First-principles data

1. LaPtI, two-dimensional structure: r²SCAN a 4.421 Å, thickness t measured between outermost atomic centres 8.276 Å
2. Ti6Ga2P [P-62m], Hf substituting for Ti (12-fold site), 1 in 18: r²SCAN a 6.979 Å, c-axis lattice parameter 3.435 Å, avg. dopant–NN distance (12 neighbors) 2.884 Å, volume change per atom 1.338 %
3. ordered Si₀.₅Ge₀.₃₁₂₅Sn₀.₁₈₇₅ [P3m1]: r²SCAN a 4.031 Å, c-axis lattice parameter 26.65 Å
4. GeBi4Se7 [P-3m1]: r2SCAN+rVV10 a 4.117 Å, c-axis lattice parameter 22.82 Å
5. BaCu₄Se₃ [Cmcm], Bi atom occupying a Se lattice site (6-fold site), 1 of 12 replaced: r²SCAN a 4.090 Å, lattice parameter b 15.51 Å, c-axis lattice parameter 10.28 Å, avg. dopant–NN distance (6 neighbors) 2.754 Å, volume change per atom 1.879 %
6. Rh3NiAl4 [P4/mmm], Co substituting for Rh (14-fold site), 1 in 12: r²SCAN a 2.961 Å, c-axis lattice parameter 11.63 Å, avg. dopant–NN distance (14 neighbors) 2.703 Å, volume change per atom -0.882 %
7. Co4SiGe [Pmc21]: r²SCAN a 3.757 Å, lattice parameter b 7.062 Å, c-axis lattice parameter 4.930 Å
8. Cr2GaC MAX phase [P63/mmc], Li substituting for Ga, 1 in 8: PBEsol a 2.821 Å, c-axis lattice parameter 12.46 Å, avg. dopant–NN distance (12 neighbors) 2.746 Å, volume change per atom -0.146 %
9. A15 Cr₃Ge, Co atom occupying a Ge lattice site, 1 of 8 replaced: r²SCAN a 4.535 Å, avg. dopant–NN distance (12 neighbors) 2.499 Å, volume change per atom -0.756 %
10. MgB₄ [Pnma], Ru atom occupying a Mg lattice site, 1 of 8 replaced: r²SCAN a 5.446 Å, lattice parameter b 4.377 Å, c-axis lattice parameter 7.457 Å, avg. dopant–NN distance (5 neighbors) 2.308 Å, volume change per atom 0.077 %
11. MoPd6Al [P4/mmm], W substituting for Mo, 1 in 4: r²SCAN a 3.888 Å, c-axis lattice parameter 7.791 Å, avg. dopant–NN distance (12 neighbors) 2.729 Å, volume change per atom 0.029 %
12. FeCoPt₂ [Cm]: PBEsol a 8.850 Å, lattice parameter b 2.680 Å, c-axis lattice parameter 4.563 Å, crystal density 15.89 g/cc, average nearest-neighbor distance 2.565 Å, angle β between the conventional lattice vectors a and c 102.7 °
13. Ru₄Ir [R3̄m]: r²SCAN a 2.683 Å, c-axis lattice parameter 32.92 Å
14. SrRuSi2 [P21/m]: r²SCAN a 4.636 Å, lattice parameter b 4.040 Å, c-axis lattice parameter 8.441 Å, crystal density 5.277 g/cc, average nearest-neighbor distance 2.567 Å, angle β between the conventional lattice vectors a and c 102.9 °
15. In₂GaAl₃P₆ [C2]: r²SCAN a 5.605 Å, lattice parameter b 16.89 Å, c-axis lattice parameter 5.606 Å
16. LiZrPdAl [F4̄3m], Na atom occupying a Li lattice site, 1 of 8 replaced: r²SCAN a 6.364 Å, avg. dopant–NN distance (8 neighbors) 2.808 Å, volume change per atom 1.177 %
17. GaAl₃PAs₃ [Pmm2], In atom occupying a Ga lattice site, 1 of 4 replaced: r²SCAN a 3.998 Å, lattice parameter b 7.986 Å, c-axis lattice parameter 5.648 Å, avg. dopant–NN distance (4 neighbors) 2.575 Å, volume change per atom 1.420 %
18. BaCaFe₂O₆ [P4/mmm]: r²SCAN a 3.855 Å, c-axis lattice parameter 7.668 Å
19. Ti₂V₂Cr [Fmmm]: r²SCAN a 4.356 Å, lattice parameter b 4.354 Å, c-axis lattice parameter 15.16 Å, crystal density 5.767 g/cc, average nearest-neighbor distance 2.547 Å, mean bond length at the Cr site for 8-fold coordination 2.613 Å
20. Cs₂PdCl₄ [P4/mmm], Rb atom occupying a Cs lattice site, 8.33% Rb doping: HSE06 a 7.585 Å, c-axis lattice parameter 4.671 Å, avg. dopant–NN distance (8 neighbors) 3.488 Å, volume change per atom -1.015 %
21. LiCO₂ [P2₁/c], Si atom occupying a C lattice site, 6.25% Si doping: PBEsol a 4.201 Å, lattice parameter b 4.625 Å, c-axis lattice parameter 9.969 Å, avg. dopant–NN distance (2 neighbors) 1.552 Å, volume change per atom 2.947 %
22. CaV₄O₁₀ [Pm], Hf atom occupying a vanadium lattice site (site 2 of 4), 1 of 8 replaced: r²SCAN a 4.633 Å, lattice parameter b 3.602 Å, c-axis lattice parameter 11.66 Å, average distance from the dopant site to its nearest neighbor 1.853 Å, volume change per atom 1.154 %
23. HfTaS₃Se [Pm]: r2SCAN+D3(BJ) a 6.002 Å, lattice parameter b 3.508 Å, c-axis lattice parameter 6.103 Å, crystal density 6.909 g/cc, average nearest-neighbor distance 2.501 Å, angle β between the conventional lattice vectors a and c 90.07 °
24. WRh2Al [P4/mmm]: r²SCAN a 2.821 Å, c-axis lattice parameter 6.978 Å, crystal density 12.46 g/cc, average nearest-neighbor distance 2.607 Å, mean bond length at the Rh site for 12-fold coordination 2.709 Å
25. Ga₅PAs₂Sb₂ [Cm]: r²SCAN a 21.34 Å, lattice parameter b 4.108 Å, c-axis lattice parameter 5.806 Å, crystal density 5.242 g/cc, average nearest-neighbor distance 2.464 Å, angle β between the conventional lattice vectors a and c 105.8 °
26. Cr₃PdN [Pm3̄m], O atom occupying a N lattice site, 12.5% O doping: PBEsol (remark: not the ground state; doubtful) a 3.787 Å, avg. dopant–NN distance (6 neighbors) 1.921 Å, volume change per atom 0.073 %
27. La₃Au₂Si₄ [C2/m]: r²SCAN a 11.43 Å, lattice parameter b 4.266 Å, c-axis lattice parameter 8.525 Å, crystal density 7.462 g/cc, average nearest-neighbor distance 2.703 Å, angle β between the conventional lattice vectors a and c 98.90 °
28. YI₃, Hf atom occupying an Y lattice site in a sheet, 1 of 8 replaced: HSE06 a 7.621 Å, thickness t measured between outermost atomic centres 3.522 Å, avg. dopant–NN distance (6 neighbors) 2.900 Å, per-atom area change ΔA/A0 -1.314 %
29. W2TiMoTe8 [Pmm2], Bi substituting for Ti, 1 in 4: r2SCAN+rVV10 a 3.601 Å, lattice parameter b 14.09 Å, c-axis lattice parameter 6.293 Å, avg. dopant–NN distance (6 neighbors) 3.011 Å, volume change per atom 2.143 %
30. AgOF, (010) slab, slab thickness of about 10 Å, surface indexed in the ordered cell: PBEsol a 4.848 Å, lattice parameter b 7.540 Å, average nearest-neighbor distance 1.877 Å
31. NbAuAl [I4mm]: r²SCAN a 2.994 Å, c-axis lattice parameter 11.08 Å
32. Pt₇Ag₅ [Pmm2], Au atom occupying a Pt lattice site (site 1 of 5), 1 of 21 replaced: r²SCAN a 2.781 Å, lattice parameter b 8.451 Å, c-axis lattice parameter 8.175 Å, avg. dopant–NN distance (12 neighbors) 2.851 Å, volume change per atom 0.386 %